[r²SCAN] Ca3Mg4 (I4/mmm, No. 139) (remark: doubtful): electronic DOS in a window of about ±0.2 eV centered on the Fermi energy = 0.512 states/eV per atom
[r²SCAN] NbW2 (Cmmm, No. 65): cell volume per atom = 16.5 Å³ per atom